Calculated properties

Cu6SnMoSe4S4 (Imm2, No. 44) by r2SCAN => density 5.138 g/cm³, mean distance to the nearest neighbour 2.327 Å, lattice constant a 7.777 Å, lattice constant b 7.834 Å, lattice constant c 11.03 Å, mean distance from the Mo site to its 10 nearest neighbours 2.575 Å
aluminium thiophosphate (I222, No. 23) by rev-vdW-DF2 => energy relative to the I-4 structure 12.95 meV/atom
dititanium nitride (P-3m1, No. 164) by PBEsol (remark: doubtful: the cell is unstable against strain in DFT) => elastic constant C11 378.4 GPa, elastic constant C12 72.62 GPa, elastic constant C13 83.59 GPa, elastic constant C33 372.6 GPa, elastic constant C44 -57.39 GPa
KNa2H3 (Immm, No. 71) by LDA => calculated band gap 2.75 eV